First-principles data

Crystal; Case; Theory; Remark; Result
Cl in place of Si at the coincidence heterointerface of tetragonal MoSi2(110) and pure Ru(0001); 1.24 nm² of interface per solute atom, supercell with 7:19 surface cells, rotation angle 4.2°, in-plane strains in Ru of 1.6% and 1.3%; DFT-r2SCAN; "not checked against measurements; an idealized interface, with no sites tried inside the Ru; the conductor would break within itself first"; E_seg^FS from substitutional bulk MoSi2 to the Ru fracture surface (negative = favorable) -5.29 eV
substitutional Cu on an Si site at the coincidence interface between tetragonal MoSi2(110) and O-terminated α-quartz SiO2(0001); one solute atom per 1.59 nm², with SiO2 strained 4.4% and 4% to fit a 9:7 surface-cell match at 19° rotation; DFT-r2SCAN; "not checked against measurements; an idealized interface, with no sites tried inside the SiO2; the partner has distorted; the fracture surfaces are metastable; the conductor would break within itself first; the bare oxygen-rich face may have a lower form"; substitutional-solute segregation energy to the MoSi2 fracture surface from bulk MoSi2 (negative for favorable segregation) -1.72 eV